r2SCAN meta-GGA predicts that Zr8Co2Rh in C2/m has a Drude plasma frequency of 2.26 eV, a r.m.s. Fermi speed of 2.46 ×10⁵ m/s, a resistivity–mean free path product (ρλ) of 25.7 ×10⁻¹⁶ Ω m², a minimum unscreened plasma frequency of 2.02 eV, a maximum plasma frequency of 2.45 eV and a ρλ along the most favorable axis of 23.3 ×10⁻¹⁶ Ω m².

r2SCAN+U shifted to the HSE06 gap gives thallium barium cerium bromide (TlBaCeBr6) in P-31c, trigonal an absorption threshold for vertical transitions at α = 1 μm⁻¹ of 5.89 eV, a computed onset energy in excess of the band gap Eg of 1.26 eV, an absorption threshold for vertical transitions at α = 10 μm⁻¹ of 7.07 eV, a direct absorption coefficient at 589 nm of 0.00 per μm and a photovoltaic efficiency limit of a 0.5 μm film from direct optical transitions of 0.0 %.